First-principles data

Q: What does mBJ give for cubic CuLi₂Sb (space group F4̄3m) (uniaxial strain ε = -1% along [111])?
A: The calculated energy band gap is 0.79 eV.